Calculated properties

Calculations on Zr4CuPdAs6 in I-42m with BEEF-vdW yield a volume per atom of 19.1 Å³ per atom. With optPBE-vdW, we obtain for trigonal Ga₃AlAs₂Sb₂ in P3m1 (-3% (112̄0) biaxial strain) (remark: without LO-TO splitting) a highest-frequency Γ mode without LO–TO splitting of 353 1/cm. Calculations on trigonal In₂PBi in P3m1 with r2SCAN yield an E_form of -0.13 eV/atom. With r2SCAN, we obtain for orthorhombic NbVN₂ in Imm2 (+2.4% uniaxial deformation along [001]) a volume per atom of 9.9 Å³ per atom. With LDA, we obtain for trigonal Sn₃S₃Se₂Te in P3m1 a DOS near E_F (about ±0.2 eV) of 0.186 states/eV per atom. Calculations on orthorhombic Li₃Ti₃Ir₃SnSi₂ in Imm2 with r2SCAN yield a lowest zone-center optical phonon frequency (negative if imaginary) of 99.26 1/cm. Calculations on orthorhombic VTiB₂ in Amm2 (P = 10 GPa) with HSE06 yield a volume per atom of 9.2 Å³ per atom. Calculations on tetragonal SrAl in I4/mmm (in the BaAl lattice) with LDA+SOC yield a DOS near E_F (about ±0.2 eV) of 0.695 states/eV per atom. Calculations on BaAg2P4 in Fddd with HSE06 yield an E_form of -0.34 eV/atom. With HSE06, we obtain for monoclinic In₂Al₃GaAs₄P₂ in Cm (P = 3 GPa) (remark: without LO-TO splitting) a highest-frequency Γ mode without LO–TO splitting of 410 1/cm. With PET-OMat-S (machine-learned potential), we obtain for cubic Sr₂MnSO₆ in Fm3̄m (remark: not the ground state) a G_VRH of 75.51 GPa, a Young's modulus (Voigt–Reuss–Hill average) of 192.3 GPa, a Poisson's ratio (Voigt–Reuss–Hill average) of 0.273, a speed of sound (longitudinal, polycrystalline) of 6.854 km s⁻¹, a speed of sound (shear waves, polycrystal) of 3.828 km s⁻¹ and a Debye temperature from elastic wave velocities of 561.4 K. Calculations on Zr8SiGe3 in P422 with TM yield a DOS near E_F (about ±0.4 eV) of 0.557 states/eV per atom and a ΔH_mix relative to Zr₂Si (I4/mcm) and Zr₂Ge (I4/mcm) of 1.057 meV per atom.